First-principles data

With transition-state theory on ωB97M-V//r2SCAN+rVV10, we obtain for tetraisopropoxohafnium adsorbed on a full inhibitor layer of bis(dimethylamino)dimethylsilane (bound by SiMe2(NMe2)2 + H* → SiC4H12N* + C2H7N; 2.1 per nm²) on a-SiO2 with an OH site density of 4.1 sites/nm² (1.45 nm² cell) (remark: not checked against measurements; one patch of a glass that a learned potential made; the slab has a lower form; with estimated vibrations) an activation energy for molecular desorption from the Arrhenius equation at 250 °C of 1.19 eV, a log10 of the molecular desorption rate constant in s⁻¹ at 150 °C of 7.7, a log10 of the molecular desorption rate constant in s⁻¹ at 250 °C of 10.5 and a log10 of the molecular desorption rate constant in s⁻¹ at 350 °C of 12.3.